Cd2Sc3InO8 (#166), ε_biax = -2.4% in the (0001) plane by r²SCAN -> energy relative to the unstrained cell 13.23 meV/atom, mean in-plane stress, positive in tension -6.806 GPa
LuSc3N2O3 (#8) by r²SCAN -> volume 12.8 Å³ per atom
ScAlSi (#109) by vdW-DF-cx -> energy of formation -0.45 eV per atom
LiScC (#216), uniaxial strain ε = -1% along [111] by PBEsol on HSE06 bands with spin–orbit coupling -> electron mobility at 300 K (mean over directions) 262.4 cm²/(V s), electron mobility at 300 K (along the stress) 255.1 cm²/(V s), electron mobility at 300 K (across the stress, on average) 266.1 cm²/(V s), hole mobility at 300 K (mean over directions) 62.26 cm²/(V s), hole mobility at 300 K (along the stress) 97.26 cm²/(V s), hole mobility at 300 K (across the stress, on average) 44.76 cm²/(V s)